The oxygen–titanium complex (O_i–Ti_Zr) in monoclinic zirconia (charge +1, spin 1/2, about C1 symmetry, nucleus: Zr with 8 O at 2.10 to 2.37 Å, 2.2 Å from the atom with the most spin) was studied in PBEsol on HSE06 geometries (remark: the isotropic part lacks core polarization), where its axial hyperfine parameter b of ⁹¹Zr (defined by A∥ = a + 2b) equals -0.22 MHz.